First-principles data

Crystal & Case & Functional & Remark & E$_{B}$(Cl 2p3/2) (E$_{F}$ = 0, calibrated to one experimental line) [eV] \\
\hline
clean NiSi(010) (Pnma setting, b the shortest axis) & Cl atom (in C2H6ClSi; bonded to Si, and to Ni of the surface) of reacted SiMe2Cl2 (split into C2H6ClSi (on Ni and Si) and Cl (on Si)), surface coverage 0.89 nm⁻² & PBEsol ΔSCF on r2SCAN+rVV10 geometries & its lab check passed, but had no case like this; the thin slab distorts; the surface is metastable, as it has a lower form; other products may be lower & 199.39 \\